DFT results

At the one-shot HSE06 on r2SCAN+rVV10 orbitals and geometries level, a slab model of the orthorhombic Pca21 Hf0.5Zr0.5O2 (100) surface (free-standing, 6 cation layers) (polar axis c, Hf and Zr in alternate planes, 1×2 cell, bare, doped with 2 N for O and 1 O vacancy per 51 Å² cell, dopants in the outermost cation layer at the face with the lower vacuum level before doping) (remark: not checked against measurements; the doped film is only metastable) shows a solution energy (taking up NH3 and giving off H2O) of 2.543 eV per N.
According to r2SCAN on r2SCAN+rVV10 geometries, an isolated slab with 6 metal-atom layers built from bulk P21/c HfO2 in the (-111) orientation (bare, doped with 2 N for O and 1 O vacancy per 44 Å² cell, dopants in the middle layers) (remark: not checked against measurements) has a solution energy (taking up NH3 and giving off H2O) of 3.322 eV per N and a magnitude of the change on doping in the vacuum-level step of 0.31 eV.